Calculated properties

| Formula | Space group | Theory | Result |
|---|---|---|---|
| MgAu4Zn5 | C2/m | r²SCAN | unscreened Drude ħω_p 7.61 eV; minimum unscreened plasma energy over polarizations 7.20 eV; first (lowest) plasmon energy 11.71 eV; plasmonic quality factor −ε_1/ε_2 at 633 nm 1.1; solar absorptance α_s (opaque) 19 %; daylight transmittance of a 10 nm film 19 % |
| orthorhombic Al₄Pt₄La₃ | Immm | r²SCAN | unscreened Drude ħω_p 3.49 eV; minimum unscreened plasma energy over polarizations 3.05 eV; first (lowest) plasmon energy 13.79 eV; plasmonic quality factor −ε_1/ε_2 at 633 nm 0.14; solar absorptance α_s (opaque) 44 %; daylight transmittance of a 10 nm film 31 % |
| monoclinic Pd₂NbSe₃ | P2₁/m | r2SCAN+rVV10 | unscreened Drude ħω_p 2.23 eV; minimum unscreened plasma energy over polarizations 1.09 eV; first (lowest) plasmon energy 18.83 eV; solar absorptance α_s (opaque) 59 %; daylight transmittance of a 10 nm film 33 %; width of the photon-energy range with hyperbolic dispersion 0.05 eV |
| orthorhombic PdIrTi | Cmcm | r²SCAN | unscreened Drude ħω_p 4.22 eV; minimum unscreened plasma energy over polarizations 4.11 eV; first (lowest) plasmon energy 23.30 eV; solar absorptance α_s (opaque) 40 %; daylight transmittance of a 10 nm film 11 %; width of the photon-energy range with hyperbolic dispersion 0.00 eV |
| orthorhombic IrSi₂ | Cmce | r²SCAN | unscreened Drude ħω_p 4.32 eV; minimum unscreened plasma energy over polarizations 2.38 eV; first (lowest) plasmon energy 22.38 eV; solar absorptance α_s (opaque) 48 %; daylight transmittance of a 10 nm film 39 %; width of the photon-energy range with hyperbolic dispersion 0.19 eV |
| orthorhombic Ga₃InSr | Cmcm | r²SCAN | unscreened Drude ħω_p 4.32 eV; minimum unscreened plasma energy over polarizations 2.34 eV; first (lowest) plasmon energy 12.31 eV; plasmonic quality factor −ε_1/ε_2 at 633 nm 0.01; solar absorptance α_s (opaque) 39 %; daylight transmittance of a 10 nm film 18 % |
| monoclinic Sn₄Pt₂La₃ | C2/m | r²SCAN | unscreened Drude ħω_p 2.69 eV; minimum unscreened plasma energy over polarizations 2.12 eV; first (lowest) plasmon energy 12.90 eV; solar absorptance α_s (opaque) 48 %; daylight transmittance of a 10 nm film 27 %; width of the photon-energy range with hyperbolic dispersion 0.00 eV |
| orthorhombic Al₄Pd₂CaBa | Amm2 | r²SCAN | unscreened Drude ħω_p 3.92 eV; minimum unscreened plasma energy over polarizations 3.41 eV; first (lowest) plasmon energy 11.73 eV; plasmonic quality factor −ε_1/ε_2 at 633 nm 0.37; solar absorptance α_s (opaque) 41 %; daylight transmittance of a 10 nm film 40 % |